{"compound": "PtNiAl2", "space_group": "Pmmm", "system": "(110) surface, 4.2 Å film", "method": "LDA (VWN)", "remark": "doubtful: it includes the strain energy of another functional's geometry", "surface energy [J/m2]": 1.7}